## Pt8Al, (100) film, about 8 Å thick ({110} on the underlying cubic axes), with Cu for the outermost Pt
r²SCAN results
work function Φ: 4.43 eV

## CaMg5Y4 in P4/mmm, neutral Y vacancy (8-fold site), 40-atom cell, from the pure elements
MS-PBEl results
remark: doubtful: it includes the strain energy of another functional's geometry
defect formation enthalpy ΔH_f: 1.88 eV

## Mg15Bi in P-6m2, neutral Mg vacancy (site 4 of 5), 32-atom cell, Bi-rich
PBEsol results
defect formation enthalpy ΔH_f: 0.59 eV

## HfTe₆TiZr in P3m1, No. 156, substitutional Y impurity at the Hf site, 1/4 substitution
rVV10 results
average DOS within approximately ±0.4 eV of the Fermi level: 0.403 states/eV per atom